First-principles data

Cu4Zn2SiGeS8 (C2), [010] axis strained by +3%, remaining dimensions unchanged
functional: BEEF-vdW
electron band mass: 0.21 m0